First-principles data

## Cr<sub>5</sub>B<sub>3</sub> (I4/mcm, #140), biaxially strained by +0.75% in the (001) plane
DFT (PBEsol) results
density of electronic states g(E) within roughly 0.4 eV on either side of the Fermi level: 0.805 states/eV per atom
strain-induced change in total energy: 1.924 meV atom⁻¹
mean in-plane normal stress in the tension-positive convention: 4.617 GPa

## ZrSn3Se8 (Cm), on the lattice of ZrSn3S8
r²SCAN+D3(BJ) results
density of electronic states g(E) within roughly 0.4 eV on either side of the Fermi level: 0.207 states/eV per atom